Calculated properties

Formula	Symmetry	System	Functional	Result
K$_{3}$AsS$_{4}$	Pnma, no. 62	-	r2SCAN+rVV10	spontaneous polarisation 0.0 μC/cm²
1T-ZrS$_{2}$	P-3m1, no. 164	at 300 K	r2SCAN+rVV10	frequency below which heat is carried in 100 nm grains (50%) 89 cm-1; frequency below which heat is carried in 100 nm grains (90%) 169 cm-1